1. α-quartz SiO2 in P3221, Ga on Si's site next to N on O's site, charge +1, spin 1/2, about C1 symmetry, nucleus: O with 1 Si at 1.60 Å and 1 Ga at 1.77 Å, 2.67 Å from the atom with the most spin: HSE p-projected spin magnetization within the atom's PAW sphere 0.008 electrons